Calculated properties

- Ge vacancy near the Al2O3/Ge(001) interface, 0.6 Å into the Ge from interface 1, the upper (001) face of Ge against Al2O3, at a site bonded to 2 Ge + 2 O: HSE06 hybrid DFT (remark: one site in one model; the defect moves or rebonds away from this site; its rebonding leaves an atom further out short of a bond; this method missed its lab check) isotropic 73Ge hyperfine parameter at the most spin-polarized atom in charge state -3 5.3 MHz
- an O vacancy with added H near the interface of SiO2 on relaxed Si0.5Ge0.5(001), 0.0 Å into the amorphous SiO2 from interface 1: HSE06 hybrid DFT (remark: one site in one model; this method missed its lab check) isotropic 73Ge hyperfine parameter at the most spin-polarized atom in charge state 0 -118.6 MHz
- regular Ge-Ge bond near the GeO2/Ge(001) interface with 2 F atoms added, in the germanium, 1.1 Å away from interface 1: HSE06 hybrid DFT (remark: one site in one model; this method missed its lab check) isotropic 73Ge hyperfine parameter at the most spin-polarized atom in charge state +1 -151.0 MHz
- O vacancy near the HfO2-on-Ge(001) interface after H addition to the defect, depth 0.4 Å into a-HfO2 above interface 1, the upper Ge(001) face: HSE06 hybrid DFT (remark: one site in one model; this method missed its lab check) isotropic 73Ge hyperfine parameter at the most spin-polarized atom in charge state +2 -276.0 MHz
- N on Si's site with added H near the interface of pseudomorphic Si0.75Ge0.25 on Si(001), z = 7.9 Å into Si0.75Ge0.25, with z = 0 at interface 1: HSE06 hybrid DFT (remark: one site in one model; this method missed its lab check) isotropic 73Ge hyperfine parameter at the most spin-polarized atom in charge state -1 -223.7 MHz